DFT results

Compound & Space group & Case & experiment & Theory & Remark & Result \\
\hline
BaBr2 & Pbca & - & - & an estimate of Eu²⁺'s light (r2SCAN+U ΔSCF and a learned potential's force constants) & - & estimated Eu²⁺ Stokes shift 0.15 eV; estimated Eu²⁺ emission bandwidth at 300 K 148 meV \\
H–Si$_{2}$Ge$_{3}$–H slab (ε = +0.35%, n$_{s}$ = 1.5×10¹³ cm⁻²) & - & - & - & VASP (PBE, rigid bands) & - & ΔE$_{g}$ (Stark) -158 meV \\
20 nm of Si with 1×10²¹ cm⁻³ P on 1×10¹⁸ cm⁻³ B, after 0.002 s at 1250 °C & - & - & - & our DFT code (PBEsol) & - & sheet resistance 210 Ω/sq; surface active concentration C$_{act}$ 42.6 10¹⁹ cm⁻³ \\
hexagonal LaCuSn & P6$_{3}$/mmc & (10-12) surface plane & - & RPBE & - & ΔE_H (RPBE) -0.78 eV \\
trigonal NaYCdF$_{6}$ & P3 & - & - & r2SCAN+rVV10 & - & E$_{f}$ -3.55 eV/atom \\
orthorhombic Nd$_{2}$O$_{2}$(CO$_{3}$) (neodymium dioxycarbonate) & Cmcm & - & Nd2O2(CO3) (P63/mmc): density 5890 kg/m³ & r²SCAN & - & crystal density 5.82 g cm⁻³; decomposition energy (negative if stable) -54 meV/atom \\
10^20.67 cm⁻³ Nb-doped MoS$_{2}$ from growth at 1100 °C and anion share 0.9 & - & - & - & HSE06 defect energies with mass action & an upper limit & compensating charge density (log10 of the value in cm⁻³) 12 \\
monoclinic Pb$_{2}$(BF$_{4}$)F$_{3}$ & Cm & (010) surface plane & - & HSE06, with the vacuum from r2SCAN+rVV10 & - & HSE06 ionisation potential (IP) 8.85 eV; E$_{vac}$ − E$_{CBM}$ (HSE06, most stable face) 2.16 eV \\
cubic MgAuAs & F-43m & (110) surface plane & - & r²SCAN & - & surface energy γ 0.71 J m-2 \\
monoclinic HgBe$_{2}$F$_{6}$ & C2/c & - & - & r2SCAN+rVV10 & - & average electron effective mass 0.82 m0 \\
orthorhombic ThOs & Cmcm & (010) surface plane & - & r2SCAN+rVV10 & - & workfunction 3.17 eV \\
BeGaAlTe4 & I-4 & - & - & HSE06 & - & computed smallest direct gap 2.35 eV \\